Computed values

crystal	space group	system	theory	VBM depth below vacuum [eV]
zircon-type ScPO4	I41/amd	(110) surface, 9.3 Å film	RPBE	7.61